Calculated properties

| crystal | symmetry | functional | remark | result |
|---|---|---|---|---|
| barium metaplumbate (BaPbO3) | R-3 | DFT-HSE06 | - | heat of formation -1.6 eV per atom |
| Mg2CdHgZnTe5 | Cm | DFT-r2SCAN | without LO-TO splitting | top zone-centre optical mode 264 1/cm |